Crystal	Symmetry	Theory	Width of the transparency window above the lowest plasmon [eV]	Spectral bandwidth of optical hyperbolicity [eV]	Chroma	Color coordinate L*	CIE a*	Color coordinate b*
CaYHf2N4	P2/m, no. 10	r2SCAN	0.95	0.00	30	32	2	-30
Ca4ScN3	R-3m	r2SCAN	0.72	0.92	9	53	-2	-9